First-principles data

Task: estimate the BLYP result for a cobalt-for-palladium substitution (8-fold site) in Pd₄Ti₃ in R-3 (1 in 16).
Answer: N(E) within ~0.4 eV of EF 1.115 states/eV per atom

Q: What does LAK give for a neutral Ti-on-Hf antisite in HfTi2SiO8 in Cmm2 (48-atom cell, from the pure elements) (remark: doubtful: it includes the strain energy of another functional's geometry)?
A: The formation energy E_f is 1.10 eV.

Q: What does vdW-DF3-opt2 give for AuBaGe₂Pd in Cmme?
A: The N(E) within ~0.4 eV of EF is 0.526 states/eV per atom.

Q: What does hybrid DFT (HSE06) give for the RhTa₂Zr₂(101) surface in I4/mmm (13.0 Å film)?
A: The N(E) within ~0.2 eV of EF is 0.739 states/eV per atom.

Q: What does DFT (r2SCAN) give for the (010) surface of ZnBi2O4 in C2/m (5.1 Å film)?
A: The calculated minimum direct band gap is 2.228 eV.

Q: What does SCAN+rVV10 give for Ti3Au4 in I4/mmm?
A: The calculated band-gap energy is 0.00 eV.

Q: What does DFT (PBEsol) give for a neutral vacancy on the scandium sublattice (next to 8 Au) in Au₃PtSc₄ in Pmmm (32-atom cell)?
A: The N(E) within ~0.4 eV of EF is 0.708 states/eV per atom.

Q: What does DFT-LDA give for a selenium-for-oxygen substitution in tetragonal rutile vanadium(IV) oxide (25% Se)?
A: The N(E) within ~0.4 eV of EF is 0.578 states/eV per atom, the near-EF spin polarization is 69.99 %, the net spin magnetization integrated over the cell is 2.001 Bohr magnetons and the largest on-site spin moment is 1.309 Bohr magnetons.

Task: estimate the hybrid DFT (HSE06) result for InK₃P₂ in Ibam.
Answer: calculated largest spacing between adjacent energy levels near the Fermi level 1.500 eV and calculated electronic gap between occupied and empty levels 1.500 eV

Q: What does HSE03 give for a neutral vacancy on the antimony sublattice in La₆SbSn in P4/mmm (32-atom cell)?
A: The N(E) within ~0.4 eV of EF is 1.077 states/eV per atom.

Task: estimate the DFT (PBEsol) result for a neutral cobalt-on-boron antisite in B₂Co₃Mn in Fmm2 (36-atom cell).
Answer: average outward relaxation of the first-neighbor shell around the defect 0.091 Å and greatest distance moved by any host atom 0.144 Å

Task: estimate the hybrid DFT (HSE06) result for the CsLuTe₂(11-20) surface in P6₃/mmc (6.6 Å film).
Answer: mean distance to the closest neighbouring atom 3.134 Å, distance between the top and bottom atomic planes of the slab 5.781 Å and shortest interatomic contact 2.864 Å